The reaction O-H* + AlMe3 → O-AlMe2* + CH4 (AlMe3 = trimethylaluminium) on methylated amorphous SiO2 as a model for SiOCH, with 2.8 Si–CH3 nm⁻² and 1.4 OH nm⁻² (10 Pa gas pressure, 1.45 nm² cell) was studied in transition-state theory on r2SCAN+rVV10 (remark: not checked against measurements; one patch of a glass that a learned potential made; the slab may have a lower form), where its Arrhenius activation energy for desorption of the gaseous product at 250 °C equals 0.07 eV, its log10(ν_des / s⁻¹) of the gaseous product at 250 °C equals 13.4 and its 250 °C desorption rate constant of the gaseous product, as log10(k/s⁻¹) equals 12.7.

Within transition-state theory on ωB97M-V//r2SCAN+rVV10, the reaction O-H* + APTES → O-Si(OEt)2(C3H8N)* + EtOH (APTES = (3-aminopropyl)triethoxysilane) on amorphous HfO2 surface with an OH density of 6.7 nm⁻² (10 Pa gas pressure, 1.19 nm² cell) (remark: not checked against measurements; one patch of a glass that a learned potential made; with estimated vibrations) is found to have an Arrhenius activation energy for desorption of the gaseous product at 250 °C of 0.63 eV and a 250 °C desorption rate constant of the gaseous product, as log10(k/s⁻¹) of 10.2.

The reaction NH2* + EtSH → SEt* + NH3 (EtSH = ethanethiol) on amorphous Si3N4 with 4.3 NH2 and 4.3 NH per nm² (1.16 nm² cell, gas at 10 Pa) was studied in transition-state theory on rev-vdW-DF2//r2SCAN+rVV10 (remark: not checked against measurements; its edge-sharing tetrahedra may be unusually reactive; one patch of a glass that a learned potential made; the slab has a lower form), where its Arrhenius activation energy for desorption of the gaseous product at 250 °C equals 0.38 eV and its 250 °C desorption rate constant of the gaseous product, as log10(k/s⁻¹) equals 11.2.

Within transition-state theory on HSE06-D3(BJ)//r2SCAN+rVV10, the reaction OH* + FC6H4NH2 → C6H5FN* + H2O on amorphous Al2O3 surface with an OH density of 7.2 nm⁻² (10 Pa gas pressure, 1.11 nm² cell) (remark: not checked against measurements; one patch of a glass that a learned potential made; the slab has a lower form) is found to have an Arrhenius activation energy for desorption of the gaseous product at 250 °C of 0.39 eV and a 250 °C desorption rate constant of the gaseous product, as log10(k/s⁻¹) of 11.8.